a free-standing (101) film of 8 cation layers cut from monoclinic (P21/c) HfO2, with 3 H2O taken up on each face per 41 Å² cell by r2SCAN+rVV10 (remark: not checked against measurements) → ⟨M–H2O⟩ bond length for surface H2O on 1 metal center 2.33 Å, ⟨q_Bader⟩ of μ_1-H2O at the surface 0.03 e